Relaxed structures from a DFT study of these cases:
- the reaction Cu(Me2amd)* + H(Me2amd)(g) → Cu(Me2amd)2* + H* (on O) (Me2amd = N,N'-dimethylacetamidinate) at a top Cu atom (originally bonded to 3 O) on bare CuO(111)
- the reaction Cu(Me2amd)2* + 2 H* (on O) → Cu vacancy holding 2 H + Cu(Me2amd)2(g) (Me2amd = N,N'-dimethylacetamidinate) at a top Cu atom (originally bonded to 3 O) on bare CuO(111)
- the reaction Cu* + 2 H(Me2amd)(g) → Cu vacancy holding 2 H + Cu(Me2amd)2(g) (Me2amd = N,N'-dimethylacetamidinate) at a top Cu atom (originally bonded to 3 O) on bare CuO(111)
- the etch reaction CuO(s) + 2 H(Me2amd)(g) → Cu(Me2amd)2(g) + H2O(g) (Me2amd = N,N'-dimethylacetamidinate) of bulk CuO (P21/c)
- a top Cu atom (originally bonded to 3 O) carrying 1 Me2amd (the surface has 1 H on its O atoms; Me2amd = N,N'-dimethylacetamidinate) on bare CuO(111)
- a top Cu atom (originally bonded to 3 O) carrying 2 Me2amd (the surface has 2 H on its O atoms; Me2amd = N,N'-dimethylacetamidinate) on bare CuO(111)

They can include metastable forms and reference structures, such as a clean host or a free molecule. Learned potentials proposed many of the starting structures, and made any amorphous part.

A slab (C8Cu64H20N4O64), relaxed in r2SCAN+rVV10 with the first 32 atoms held:
160
Lattice="11.4928 0 0 -4.6043 12.0532 0 0 0 27.5" pbc="T T F"
O -0.957 4.084 6
O 1.908 4.104 6.036
O 4.789 4.084 6
O 7.654 4.104 6.036
O -3.258 10.11 6.002
O -0.391 10.13 6.024
O 2.489 10.11 6.002
O 5.355 10.13 6.024
Cu 0.477 5.282 6.406
Cu 3.379 5.284 6.414
Cu 6.224 5.282 6.406
Cu 9.125 5.284 6.414
Cu -1.823 11.306 6.404
Cu 1.077 11.31 6.412
Cu 3.924 11.306 6.404
Cu 6.823 11.31 6.412
Cu 1.653 2.388 6.542
Cu 4.533 2.367 6.522
Cu 7.399 2.388 6.542
Cu 10.28 2.367 6.522
Cu -0.644 8.418 6.542
Cu 2.236 8.392 6.523
Cu 5.103 8.418 6.542
Cu 7.982 8.392 6.523
O 1.373 0.529 6.86
O 4.236 0.52 6.859
O 7.12 0.529 6.86
O 9.982 0.52 6.859
O 1.934 6.548 6.859
O 7.68 6.548 6.859
O -0.93 6.558 6.861
O 4.816 6.558 6.861
O 10.319 2.584 8.44
O 2.294 8.608 8.442
O 8.041 8.615 8.436
O 1.672 2.566 8.466
O 4.564 2.571 8.45
O 7.418 2.551 8.467
O -0.605 8.586 8.462
O 5.144 8.594 8.461
Cu 1.395 0.713 8.821
Cu 4.26 0.727 8.836
Cu 7.134 0.697 8.824
Cu 10.013 0.747 8.812
Cu -0.885 6.746 8.825
Cu 1.987 6.784 8.827
Cu 4.858 6.756 8.825
Cu 7.727 6.784 8.81
Cu 0.263 3.794 8.887
Cu 3.11 3.769 8.87
Cu 6.004 3.782 8.881
Cu 8.853 3.767 8.855
Cu -2.015 9.808 8.91
Cu 0.825 9.781 8.895
Cu 3.73 9.805 8.907
Cu 6.578 9.794 8.878
O -1.201 4.949 9.346
O 4.552 4.956 9.344
O 7.439 4.973 9.331
O 1.699 4.981 9.361
O 2.267 10.942 9.397
O -3.477 10.962 9.373
O -0.584 10.973 9.408
O 5.16 10.994 9.367
O 1.424 1.044 10.73
O 7.169 1.023 10.733
O 7.787 7.047 10.743
O -0.801 7.053 10.746
O 4.931 7.081 10.749
O 4.273 0.977 10.782
O 10.03 1.012 10.751
O 2.041 7.057 10.787
Cu -0.031 2.197 11.203
Cu 2.864 2.201 11.24
Cu 5.702 2.179 11.201
Cu 8.602 2.206 11.218
Cu -2.272 8.247 11.211
Cu 1.733 5.236 11.291
Cu 7.463 5.229 11.258
Cu -1.156 5.252 11.257
Cu 4.6 5.274 11.253
Cu 3.472 8.237 11.279
Cu 0.634 8.271 11.272
Cu 6.399 8.256 11.28
Cu -3.41 11.288 11.285
Cu 2.325 11.272 11.304
Cu 5.219 11.257 11.305
Cu -0.551 11.192 11.376
O 4.297 3.421 11.628
O 10.038 3.406 11.642
O 1.402 3.4 11.683
O 7.137 3.388 11.656
O 4.926 9.426 11.695
O -0.825 9.372 11.755
O 7.83 9.46 11.779
O 2.074 9.44 11.878
H -1.03 8.543 13.148
O -1.159 5.409 13.23
O 4.615 5.473 13.214
O 7.472 5.451 13.21
O -3.33 11.584 13.181
O -0.431 11.607 13.25
O 2.407 11.621 13.199
O 1.769 5.47 13.264
O 5.288 11.5 13.261
Cu 1.491 3.623 13.602
Cu 4.371 3.632 13.553
Cu 7.225 3.632 13.577
Cu 10.116 3.554 13.568
Cu 0.276 6.634 13.619
Cu 8.913 6.689 13.615
Cu 4.957 9.65 13.596
Cu -0.141 0.725 13.718
Cu 2.698 0.778 13.719
Cu 5.604 0.818 13.694
Cu 8.455 0.77 13.676
Cu 3.24 6.704 13.72
Cu 6.051 6.729 13.657
Cu -3.552 9.706 13.722
Cu 2.067 9.822 13.795
O -1.115 7.929 13.935
O 7.516 7.867 13.991
O 4.638 7.928 14.146
O 1.261 1.942 14.195
O 9.927 1.873 14.18
O 4.166 1.965 14.163
O 7.052 1.953 14.2
O 1.73 7.885 14.195
Cu -0.551 10.333 14.653
H 1.529 7.977 15.14
H 3.98 11.228 15.408
N -3.566 10.155 15.63
N 2.146 10.291 15.723
H 6.483 8.682 15.813
N -1.686 11.5 15.799
N 0.129 9.323 16.142
H 4.712 0.425 16.209
H 5.877 10.303 16.19
C -2.881 11.103 16.246
C 3.259 11.08 16.214
C 6.738 9.629 16.284
H -1.594 8.217 16.387
H 7.549 0.024 16.549
C 1.27 9.822 16.608
C 3.722 0.311 16.653
H 3.309 1.322 16.726
C -0.808 8.638 17.012
H 3.792 10.588 17.034
H 6.901 9.444 17.352
H 1.419 0.783 17.461
H 6.966 11.693 17.511
C -3.445 11.779 17.472
H -0.331 7.822 17.566
H -1.284 9.311 17.738
H -0.761 11.955 17.665
C 1.582 9.868 18.079
H 2.488 9.3 18.304
H 1.77 10.9 18.383
H -3.033 11.347 18.389
H 0.765 9.477 18.677

A slab (C8Cu64H20N4O64), relaxed in r2SCAN+rVV10 with the first 32 atoms held:
160
Lattice="11.4928 0 0 -4.6043 12.0532 0 0 0 27.5" pbc="T T F"
O -0.957 4.084 6
O 1.908 4.104 6.036
O 4.789 4.084 6
O 7.654 4.104 6.036
O -3.258 10.11 6.002
O -0.391 10.13 6.024
O 2.489 10.11 6.002
O 5.355 10.13 6.024
Cu 0.477 5.282 6.406
Cu 3.379 5.284 6.414
Cu 6.224 5.282 6.406
Cu 9.125 5.284 6.414
Cu -1.823 11.306 6.404
Cu 1.077 11.31 6.412
Cu 3.924 11.306 6.404
Cu 6.823 11.31 6.412
Cu 1.653 2.388 6.542
Cu 4.533 2.367 6.522
Cu 7.399 2.388 6.542
Cu 10.28 2.367 6.522
Cu -0.644 8.418 6.542
Cu 2.236 8.392 6.523
Cu 5.103 8.418 6.542
Cu 7.982 8.392 6.523
O 1.373 0.529 6.86
O 4.236 0.52 6.859
O 7.12 0.529 6.86
O 9.982 0.52 6.859
O 1.934 6.548 6.859
O 7.68 6.548 6.859
O -0.93 6.558 6.861
O 4.816 6.558 6.861
O 4.577 2.57 8.446
O 10.322 2.585 8.439
O 2.288 8.616 8.439
O 8.038 8.609 8.439
O 1.681 2.559 8.464
O 7.426 2.553 8.469
O -0.608 8.591 8.469
O 5.135 8.595 8.46
Cu 1.395 0.707 8.821
Cu 4.263 0.729 8.833
Cu 7.134 0.703 8.835
Cu 10.009 0.748 8.809
Cu -0.882 6.747 8.828
Cu 1.996 6.781 8.81
Cu 4.863 6.754 8.825
Cu 7.727 6.778 8.812
Cu 0.27 3.789 8.882
Cu 3.121 3.766 8.864
Cu 6.013 3.783 8.888
Cu 8.861 3.768 8.864
Cu -2.022 9.809 8.907
Cu 0.824 9.789 8.9
Cu 3.723 9.811 8.907
Cu 6.571 9.789 8.877
O 1.706 4.973 9.338
O 4.56 4.955 9.349
O 7.448 4.97 9.348
O -1.19 4.95 9.351
O -3.484 10.954 9.376
O -0.591 10.973 9.432
O 2.263 10.953 9.402
O 5.157 10.995 9.361
O 1.427 1.037 10.726
O 10.02 1.013 10.745
O 4.95 7.086 10.743
O 4.277 1.007 10.773
O 7.161 1.03 10.752
O 2.078 7.033 10.75
O 7.781 7.038 10.753
O -0.8 7.06 10.755
Cu -0.036 2.19 11.197
Cu 2.861 2.213 11.24
Cu 5.705 2.199 11.216
Cu 8.601 2.208 11.23
Cu -2.286 8.207 11.231
Cu 1.759 5.215 11.267
Cu 7.47 5.227 11.28
Cu -1.14 5.25 11.269
Cu 4.618 5.286 11.264
Cu 0.678 8.216 11.266
Cu 3.485 8.235 11.265
Cu 6.402 8.26 11.29
Cu -3.421 11.284 11.286
Cu 2.316 11.276 11.323
Cu 5.206 11.263 11.299
Cu -0.55 11.26 11.385
O 4.295 3.438 11.639
O 10.038 3.408 11.639
O 1.393 3.389 11.665
O 7.143 3.393 11.68
O 4.93 9.432 11.689
O -0.808 9.398 11.772
O 2.07 9.439 11.812
O 7.852 9.445 11.803
H -0.859 9.195 12.737
O -1.127 5.414 13.235
O 1.824 5.423 13.215
O 4.645 5.508 13.219
O 7.493 5.462 13.232
O -3.345 11.6 13.172
O 2.356 11.563 13.239
O 5.262 11.512 13.251
O -0.464 11.657 13.271
Cu 1.476 3.616 13.588
Cu 7.231 3.636 13.599
Cu 10.112 3.563 13.57
Cu 4.377 3.676 13.562
Cu 0.36 6.624 13.602
Cu 4.951 9.669 13.588
Cu -0.172 0.736 13.711
Cu 8.416 0.737 13.692
Cu 2.662 0.832 13.717
Cu 5.59 0.826 13.715
Cu 8.94 6.674 13.678
Cu 3.237 6.752 13.679
Cu 6.078 6.755 13.685
Cu -3.56 9.732 13.752
Cu 1.967 9.682 13.757
O -1.067 7.911 13.94
O 1.741 7.821 14.028
O 7.559 7.88 14.074
O 4.664 7.953 14.144
O 7.036 1.947 14.199
O 9.884 1.876 14.155
O 1.213 1.954 14.227
O 4.15 2.004 14.156
H -0.848 8.229 14.836
Cu -0.612 10.546 14.785
H 3.714 11.08 15.459
N -3.636 10.298 15.641
N 1.928 10.059 15.707
H 6.349 8.881 15.783
N -1.796 11.693 15.855
H 5.802 10.543 16.104
N -0.18 9.328 16.188
C 6.622 9.829 16.247
C 3.253 10.401 16.181
C -3.007 11.297 16.244
H 4.594 0.602 16.331
H 3.89 9.512 16.263
H -2.117 8.722 16.621
C 1.092 9.5 16.565
C 3.576 0.53 16.717
H 3.18 1.55 16.708
C -1.154 8.785 17.125
H 3.24 10.922 17.144
H 11.357 0.024 17.247
H 6.725 9.659 17.325
C -3.665 12.011 17.399
H 1.333 0.964 17.504
H -0.878 7.777 17.454
H 3.625 0.166 17.751
H 2.537 8.628 17.877
C 1.56 9.107 17.936
H -1.281 9.414 18.015
H -3.493 11.475 18.338
H 0.866 8.433 18.426
H 1.669 9.993 18.568

A slab (C8Cu64H20N4O64), relaxed in r2SCAN+rVV10 with the first 32 atoms held:
160
Lattice="11.4928 0 0 -4.6043 12.0532 0 0 0 27.5" pbc="T T F"
O -0.957 4.084 6
O 1.908 4.104 6.036
O 4.789 4.084 6
O 7.654 4.104 6.036
O -3.258 10.11 6.002
O -0.391 10.13 6.024
O 2.489 10.11 6.002
O 5.355 10.13 6.024
Cu 0.477 5.282 6.406
Cu 3.379 5.284 6.414
Cu 6.224 5.282 6.406
Cu 9.125 5.284 6.414
Cu -1.823 11.306 6.404
Cu 1.077 11.31 6.412
Cu 3.924 11.306 6.404
Cu 6.823 11.31 6.412
Cu 1.653 2.388 6.542
Cu 4.533 2.367 6.522
Cu 7.399 2.388 6.542
Cu 10.28 2.367 6.522
Cu -0.644 8.418 6.542
Cu 2.236 8.392 6.523
Cu 5.103 8.418 6.542
Cu 7.982 8.392 6.523
O 1.373 0.529 6.86
O 4.236 0.52 6.859
O 7.12 0.529 6.86
O 9.982 0.52 6.859
O 1.934 6.548 6.859
O 7.68 6.548 6.859
O -0.93 6.558 6.861
O 4.816 6.558 6.861
O 4.567 2.578 8.448
O 10.315 2.583 8.439
O 2.292 8.607 8.441
O 8.039 8.611 8.439
O 1.673 2.558 8.466
O 7.416 2.557 8.467
O -0.605 8.587 8.459
O 5.141 8.591 8.464
Cu 1.399 0.707 8.827
Cu 4.267 0.738 8.833
Cu 7.141 0.706 8.826
Cu 10.018 0.749 8.814
Cu -0.893 6.741 8.82
Cu 1.982 6.775 8.817
Cu 4.852 6.752 8.831
Cu 7.716 6.781 8.813
Cu 0.261 3.784 8.891
Cu 3.11 3.764 8.875
Cu 6.004 3.786 8.889
Cu 8.852 3.767 8.862
Cu -2.015 9.809 8.905
Cu 0.825 9.789 8.883
Cu 3.726 9.809 8.9
Cu 6.576 9.791 8.879
O 7.439 4.973 9.346
O -1.202 4.942 9.355
O 1.694 4.967 9.358
O 4.548 4.954 9.362
O -3.479 10.957 9.381
O -0.584 10.989 9.381
O 2.267 10.955 9.38
O 5.16 10.996 9.362
O 1.439 1.035 10.741
O 7.187 1.03 10.741
O -0.826 7.051 10.73
O 4.287 0.982 10.787
O 10.046 1.018 10.757
O 2.032 7.035 10.757
O 7.754 7.047 10.751
O 4.916 7.077 10.758
Cu -0.012 2.205 11.213
Cu 5.719 2.18 11.214
Cu 8.622 2.213 11.231
Cu -2.309 8.245 11.181
Cu 3.445 8.232 11.25
Cu 0.624 8.258 11.22
Cu 2.875 2.203 11.251
Cu 1.743 5.214 11.286
Cu 7.469 5.23 11.277
Cu -1.141 5.263 11.272
Cu 4.605 5.271 11.275
Cu 6.372 8.259 11.288
Cu -0.555 11.195 11.348
Cu -3.421 11.284 11.295
Cu 2.318 11.277 11.294
Cu 5.199 11.258 11.293
O 4.314 3.419 11.646
O -0.849 9.374 11.638
O 1.419 3.378 11.722
O 7.155 3.389 11.669
O 10.056 3.421 11.661
O 4.894 9.426 11.686
O 2.049 9.449 11.79
O 7.805 9.46 11.804
H -1.016 8.599 12.982
O 7.504 5.448 13.237
O 4.61 5.47 13.249
O -0.45 11.513 13.248
O -3.367 11.604 13.204
O 2.378 11.559 13.211
O -1.111 5.467 13.254
O 1.822 5.493 13.252
O 5.238 11.489 13.252
Cu -1.361 3.6 13.58
Cu 4.334 3.615 13.571
Cu 7.227 3.62 13.587
Cu -2.541 6.729 13.621
Cu 0.336 6.73 13.621
Cu 4.903 9.641 13.582
Cu -0.211 0.687 13.713
Cu 8.414 0.74 13.682
Cu 5.578 0.751 13.697
Cu 1.532 3.713 13.695
Cu 3.231 6.733 13.67
Cu 6.078 6.712 13.677
Cu 2.005 9.701 13.731
Cu 2.716 0.687 13.759
O -1.09 8.066 13.837
Cu -3.575 9.712 13.753
O 1.805 7.845 14.017
O 7.53 7.868 14.038
O 4.135 1.918 14.14
O 9.903 1.888 14.149
O 4.649 7.905 14.124
O 7.011 1.926 14.17
O 1.252 1.957 14.387
Cu -0.638 10.177 14.633
H 1.229 1.946 15.351
H 3.664 11.28 15.56
N 1.958 10.092 15.658
N -3.567 10.176 15.673
H 6.351 8.829 15.781
N -1.646 11.467 15.802
H 4.83 0.261 16.142
N -0.048 9.131 16.122
H 3.989 9.612 16.076
C 3.275 10.445 16.15
C -2.8 11.033 16.324
H -1.911 8.267 16.364
C 1.218 9.278 16.429
C 6.753 9.659 16.361
H 5.972 10.421 16.474
H -0.577 7.15 16.644
C 3.879 0.153 16.663
C -0.912 8.186 16.791
H 3.529 1.169 16.876
H 3.254 10.78 17.194
H 2.827 8.222 17.36
H 6.992 9.277 17.36
C 1.825 8.572 17.608
H -0.53 11.687 17.608
C -3.234 11.528 17.684
H -4.31 11.688 17.717
H 1.223 7.721 17.915
H -0.98 8.372 17.87
H 1.874 0.398 17.956
H -2.994 10.784 18.45
H 1.913 9.247 18.464
